| compound | space group | functional | result |
|---|---|---|---|
| Yb2Fe17 | P63/mmc | DFT (r2SCAN) | number of electrons in occupied 5d states per Yb atom 2.5; centre of gravity of the occupied Yb 5d states with respect to the Fermi energy -2.63 eV; number of electrons in occupied 4f states per Yb atom 13.6; centre of gravity of the occupied Yb 4f states with respect to the Fermi energy -0.71 eV; number of electrons in occupied 3d states per Fe atom 6.7; centre of gravity of the occupied Fe 3d states with respect to the Fermi energy -2.48 eV |
| cubic MgNbRu2 | Fm-3m | DFT (r2SCAN) | number of electrons in occupied 4d states per Nb atom 4.1; centre of gravity of the occupied Nb 4d states with respect to the Fermi energy -2.67 eV; number of electrons in occupied 4d states per Ru atom 7.5; centre of gravity of the occupied Ru 4d states with respect to the Fermi energy -2.11 eV |
| trigonal As2YbZn2 | P-3m1 | DFT (r2SCAN) | number of electrons in occupied 5d states per Yb atom 1.9; number of electrons in occupied 4f states per Yb atom 13.9; centre of gravity of the occupied Yb 4f states with respect to the Fermi energy -0.28 eV; number of electrons in occupied 3d states per Zn atom 10; centre of gravity of the occupied Zn 3d states with respect to the Fermi energy -8.35 eV; number of electrons in occupied 4s states per As atom 1.6 |
| tetragonal Ag8BiZn4 | I4/mmm | DFT (r2SCAN) | number of electrons in occupied 4d states per Ag atom 9.9; centre of gravity of the occupied Ag 4d states with respect to the Fermi energy -5.00 eV; number of electrons in occupied 3d states per Zn atom 10; centre of gravity of the occupied Zn 3d states with respect to the Fermi energy -7.74 eV; number of electrons in occupied 6s states per Bi atom 2.0; centre of gravity of the occupied Bi 6s states with respect to the Fermi energy -10.95 eV |
| MnPdRhS4 | Imma | DFT (r2SCAN) | number of electrons in occupied 3d states per Mn atom 5.3; centre of gravity of the occupied Mn 3d states with respect to the Fermi energy -3.52 eV; number of electrons in occupied 4d states per Pd atom 9.0; centre of gravity of the occupied Pd 4d states with respect to the Fermi energy -2.81 eV; number of electrons in occupied 4d states per Rh atom 7.8; centre of gravity of the occupied Rh 4d states with respect to the Fermi energy -2.93 eV |
| orthorhombic CsMnSe3Y | Cmcm | r2SCAN+rVV10 | number of electrons in occupied 5p states per Cs atom 6.0; occupied Cs 5p band center relative to the valence band maximum -7.99 eV; number of electrons in occupied 4d states per Y atom 1.8; number of electrons in occupied 3d states per Mn atom 5.4; occupied Mn 3d band center relative to the valence band maximum -2.46 eV; number of electrons in occupied 4p states per Se atom 4.9 |
| tetragonal IrLaPdSn2 | P4/nmm | DFT (r2SCAN) | number of electrons in occupied 4d states per Pd atom 9.3; centre of gravity of the occupied Pd 4d states with respect to the Fermi energy -3.17 eV; number of electrons in occupied 5s states per Sn atom 1.3; centre of gravity of the occupied Sn 5s states with respect to the Fermi energy -7.81 eV; number of electrons in occupied 5p states per Sn atom 2.7; centre of gravity of the occupied Sn 5p states with respect to the Fermi energy -3.07 eV |
| La2Cu4AuGa3 | P-4m2 | DFT (r2SCAN) | number of electrons in occupied 5d states per La atom 2.2; centre of gravity of the occupied La 5d states with respect to the Fermi energy -2.46 eV; number of electrons in occupied 4f states per La atom 0.2; centre of gravity of the occupied La 4f states with respect to the Fermi energy -1.80 eV; number of electrons in occupied 3d states per Cu atom 9.7; centre of gravity of the occupied Cu 3d states with respect to the Fermi energy -3.12 eV |
| Sc4GaPSe2 | P2/m | DFT (r2SCAN) | number of electrons in occupied 3p states per P atom 4.1; centre of gravity of the occupied P 3p states with respect to the Fermi energy -3.19 eV; number of electrons in occupied 4p states per Se atom 4.8; centre of gravity of the occupied Se 4p states with respect to the Fermi energy -4.44 eV |
| NbNiCuZn | P4mm | DFT (r2SCAN) | number of electrons in occupied 3d states per Zn atom 10; centre of gravity of the occupied Zn 3d states with respect to the Fermi energy -7.61 eV |
| tetragonal Al8HfNi4 | I4/mmm | DFT (r2SCAN) | number of electrons in occupied 5d states per Hf atom 3.3; centre of gravity of the occupied Hf 5d states with respect to the Fermi energy -2.56 eV; number of electrons in occupied 3d states per Ni atom 8.9; centre of gravity of the occupied Ni 3d states with respect to the Fermi energy -2.51 eV; number of electrons in occupied 3p states per Al atom 2.3; centre of gravity of the occupied Al 3p states with respect to the Fermi energy -4.33 eV |
| tetragonal Ga7La2Ni | P-4m2 | DFT (r2SCAN) | number of electrons in occupied 5d states per La atom 2.1; centre of gravity of the occupied La 5d states with respect to the Fermi energy -2.55 eV; number of electrons in occupied 4f states per La atom 0.2; centre of gravity of the occupied La 4f states with respect to the Fermi energy -1.60 eV; number of electrons in occupied 3d states per Ni atom 8.9; centre of gravity of the occupied Ni 3d states with respect to the Fermi energy -1.49 eV |